1. RuCoRh [No. 107], lattice fixed to that of RuCoNi: PBEsol D(E) averaged from about 0.2 eV below to about 0.2 eV above EF 1.172 states/eV per atom, average Fermi velocity 4.022 10⁵ m/s, spin polarisation near the Fermi level 4.01 %, Drude plasma energy ħω_p averaged over directions 7.524 eV, basal-plane Drude plasma energy ħω_p 8.210 eV, Drude ħω_p (c-axis component) 5.920 eV
2. HfNb4N5 [No. 87]: WC D(E) averaged from about 0.2 eV below to about 0.2 eV above EF 0.316 states/eV per atom
3. Hf3TiAl2C2 [No. 156], +0.75% (10-10) biaxial strain: PBEsol D(E) averaged from about 0.2 eV below to about 0.2 eV above EF 0.320 states/eV per atom, ΔE vs. the undeformed cell 1.595 meV per atom, average of the two in-plane principal stresses (tension taken as positive) 2.333 GPa
4. AlSbNP [No. 156]: LDA D(E) averaged from about 0.2 eV below to about 0.2 eV above EF 0.159 states/eV per atom, average Fermi velocity 5.395 10⁵ m/s
5. HfZr2Nb2N5 [No. 160], +1.6% (0001) biaxial strain: revTPSS D(E) averaged from about 0.2 eV below to about 0.2 eV above EF 0.354 states/eV per atom
6. Li2LaIn [No. 225]: WC D(E) averaged from about 0.2 eV below to about 0.2 eV above EF 0.303 states/eV per atom, average Fermi velocity 3.582 10⁵ m/s
7. VBGe2 [No. 160]: PBE D(E) averaged from about 0.2 eV below to about 0.2 eV above EF 0.798 states/eV per atom, average Fermi velocity 2.852 10⁵ m/s, spin polarisation near the Fermi level 21.89 %, maximum local spin moment 2.348 μB
8. ZrTiCl6 [No. 162]: r²SCAN D(E) averaged from about 0.2 eV below to about 0.2 eV above EF 0.419 states/eV per atom, spin polarisation near the Fermi level 75.81 %, maximum local spin moment 0.629 μB